Computed values

C3NI in P21/m by r²SCAN+D4 → ΔHf 0.85 eV atom⁻¹
Rb2TlSbI6 in R3 by DFT-r2SCAN → net magnetic moment μ 0.00 μB/atom
Cs2Mn3O4 in Ibam by r²SCAN+rVV10 → ΔHf -1.78 eV atom⁻¹
CsEuI3 in Pnma by r²SCAN+rVV10 → ΔHf -1.84 eV atom⁻¹
CsTaS3 in Pna21 by DFT-r2SCAN → ΔHf -1.37 eV atom⁻¹
Gd2Pt12B5 in P1 by DFT-r2SCAN → ΔHf -0.63 eV atom⁻¹
LuRh3In2 in P-3m1 by DFT-r2SCAN → computed energy band gap 0.00 eV
Fe2NiPt in P4/mmm by DFT-r2SCAN → max. atomic moment 3.13 Bohr magnetons, spontaneous magnetization 1.64 T, absolute spin polarisation at the Fermi level 51 %, magnetic energy difference ΔE = E_other − EFM (lowest-energy other order) 102 meV per magnetic atom; vs experimental value: Fe2NiPt (L1_0, P4/mmm): saturation magnetisation = 1.66 T (film on MgO, nominal 25 at.% Ni, SQUID magnetometry)